Calculated properties

oxygen vacancy with incorporated sulfur near the interface between amorphous HfO2 and the amorphous InGaZnO4 beneath it, 0.0 Å into the a-HfO2 from interface 1 by HISS (remark: one site in one model; one charge is only metastable; the glass itself may hold the carrier; includes a wider rearrangement of the stack; the same calculation in HSE06 missed its lab check) -> transition level above valence band of amorphous InGaZnO4 (+4/+3) 3.89 eV
WC in P-6m2, WC prototype, tensile loading in the [2-1-10] direction at a fixed negative pressure of magnitude 2 GPa, other stresses relaxed, stress and strain referenced to the hydrostatic state by r2SCAN -> shortest W-C distance (among the unstrained crystal's neighbours, at the highest stress) 2.13 Å, longest W-C distance (among the unstrained crystal's neighbours, at the highest stress) 2.39 Å
ordered Mg0.5Zn0.5Se in P-4m2, nickel at an interstitial site (Ni(i)), alloy with an ordered atomic arrangement by r²SCAN+rVV10 with HSE06 band edges (remark: a lower state may be missing; such peaks were too low in GaN) -> emission peak if radiative (hole capture at charge 0) 1.36 eV
MoF4 adsorbed on the Si-terminated Mo3Si(110) surface precovered with 17.7 Si atoms/nm², supercell area of 1.35 nm² by optB88-vdW//rev-vdW-DF2 (remark: the same calculation in rev-vdW-DF2 missed its lab check on clean surfaces; the surface itself rearranges; the search may have missed a lower arrangement of the layer) -> adsorption energy (negative if bound) -2.08 eV
decomposition of chemisorbed or physisorbed HfNBr3 to surface-bound HfNBr2 and Br on Hf/N-terminated HfN(100) by harmonic transition-state theory on rev-vdW-DF2 (remark: this method missed its lab check on barriers) -> log10 of the forward rate constant in s⁻¹ (200 °C) 7.7, log10 of the forward rate constant in s⁻¹ (300 °C) 8.6, log10 of the forward rate constant in s⁻¹ (400 °C) 9.2, log10 of the backward rate constant in s⁻¹ (300 °C, per site at unit coverages) 10.5
entrance-channel complex of the gas-phase Ta(CH3)3Cl2 + GeH3 → Ta(CH3)3Cl + GeH3Cl abstraction, S = 1/2 by PW6B95-D3(BJ)//ωB97X-D3(BJ) (remark: not checked against measurements; strong spin-orbit coupling is left out) -> enthalpy at 298 K relative to the separated reactants -16.8 kJ/mol
Zr-O bond breaking by F⁻(aq) in ZrO2 modeled as a Zr(OH)3-OZr(OH)3 cluster, 2 extra explicit H2O, [etchant] = 1 M, incoming ligand coordinates to the metal first by LC-ωPBE-D3(BJ)/SMD//B3LYP-D4 (remark: this method missed its lab check; includes the metal's uptake of water; the metal may hold too few waters; forms with a further bridge, which can be much lower, were left out) -> Gibbs energy of the reactant complex relative to the separated reactants (25 °C) -32.5 kJ/mol, Gibbs energy of the first transition state relative to the separated reactants (Zr-F forms, 25 °C) -16.0 kJ/mol, Gibbs energy of the first intermediate relative to the separated reactants (with the bond whole and a new group other than water on the metal, 25 °C) -77.1 kJ/mol, Gibbs energy of the second transition state relative to the separated reactants (H transfer, 25 °C) -32.9 kJ/mol, Gibbs energy of the second intermediate relative to the separated reactants (with the bond whole and a new group other than water on the metal, 25 °C) -80.0 kJ/mol, Gibbs energy of the third transition state relative to the separated reactants (Zr-O breaks, 25 °C) -27.1 kJ/mol
clean (0001)-oriented α-Al2O3 slab, reaction AlCl3(PEt3)2* + 3 H* (on O) → Al vacancy holding 3 H + AlCl3(PEt3)2(g) at a top Al atom (originally bonded to 3 O), 1.37 nm² supercell by HSE06-D3(BJ)//r²SCAN+rVV10 (remark: not checked against measurements; a state may be metastable; crowded by its periodic images) -> desorption energy of the etch product 3.34 eV
strontium-doped Hf0.5Zr0.5O2 in the polar Pca2_1 phase, Sr on 3.12% of cation sites with compensating V_O on 1.56% of O sites, film orientation (111), biaxial strain +1%, one Zr16Hf15SrO63 SQS, switching path: uniform, polar ↔ spacer layer swap by r2SCAN (remark: not checked against measurements) -> switching barrier 52.2 meV per formula unit, energy of the reversed state relative to the start, with the dopants left in place 14.6 meV per formula unit, spontaneous polarization (half the charge switched along c) 45.3 μC/cm²
α-In2Se3-type Ga2S3 monolayer, -1% biaxial strain, uniform P flip at fixed in-plane lattice, start fourfold metal below, sixfold above, reaction coordinate s = path length over all atoms by r²SCAN+rVV10 (remark: not checked against measurements) -> electrostatic potential step at s = 1.97 Å (vacuum above minus below) 0.00 V
ferroelectric orthorhombic HfO2, lanthanum atom occupying a hafnium lattice site paired with hydrogen at an interstitial site (La(Hf)–H(i)), charge -1, spin 1/2, about C1 symmetry, nucleus: Hf with 7 O at 2.02 to 2.26 Å, 4.28 Å from the atom with the most spin by DD-PBE0 on HSE06 geometries (remark: this charge is never the stable one; the electron may be partly the host's own; the isotropic part lacks core polarization) -> isotropic ¹⁷⁷Hf hyperfine coupling a 19.1 MHz, axial ¹⁷⁷Hf hyperfine coupling b (A∥ = a + 2b) 1.17 MHz
amorphous In-Ga-Zn-O (In:Ga:Zn = 4:1:1), mean spectrum of 8 random O atoms, no defects, quench #6, broadening = 1 eV, energy calibrated to expt. ZnO peak by LAK with a full core hole on r²SCAN geometries (remark: such values missed their lab check; a learned potential made the glass) -> onset of the O K-edge absorption (where the cross-section reaches 0.25 Mb) 531.80 eV, centroid of the O K-edge absorption (over 528 to 548 eV) 538.27 eV, peak energy of the O K-edge absorption (the only peak) 534.1 eV